Simulation summary

According to r2SCAN+rVV10 with HSE06 band edges, Ag2BaGeS4(100) (I-42m) deposited on CuInSe2(101) (I-42d) has a valence offset (film less substrate) of 0.0245 eV and a conduction offset (film less substrate) of 0.909 eV. At the r2SCAN+rVV10 with HSE06 band edges level, Mg2Si(110) (Fm-3m) deposited on BaTiO3(11-20) (R3m), lattice match 2 shows a valence offset (film less substrate) of 3.12 eV and a conduction offset (film less substrate) of -0.00777 eV. At the r2SCAN+rVV10 with HSE06 band edges level, LaOBr(001) (P4/nmm) deposited on SnO2(110) (P42/mnm) shows a valence offset (film less substrate) of 0.645 eV and a conduction offset (film less substrate) of 2.82 eV. At the r2SCAN+rVV10 with HSE06 band edges level, CaSb2O6(11-20) (P-31m) deposited on MgWO4(010) (P2/c) shows a valence offset (film less substrate) of -0.385 eV and a conduction offset (film less substrate) of -0.395 eV. At the r2SCAN+rVV10 with HSE06 band edges level, CaO(100) (Fm-3m) deposited on GaBO3(10-14) (R-3c) shows a valence offset (film less substrate) of 2.96 eV and a conduction offset (film less substrate) of 1.96 eV. According to r2SCAN+rVV10 with HSE06 band edges, Be2C(111) (Fm-3m) deposited on InP(111)B (F-43m) has a valence offset (film less substrate) of 0.448 eV and a conduction offset (film less substrate) of 0.976 eV. At the r2SCAN+rVV10 with HSE06 band edges level, Cu2SnS3(010) (Cc) deposited on Si3Ge(112) (P-4m2) [diamond structure (110)] shows a valence offset (film less substrate) of -0.108 eV and a conduction offset (film less substrate) of -0.330 eV. According to r2SCAN+rVV10 with HSE06 band edges, Fm-3m RbI(110) on Ima2 Ca2Ga2O5(010) has a valence offset (film less substrate) of -0.213 eV and a conduction offset (film less substrate) of 0.388 eV.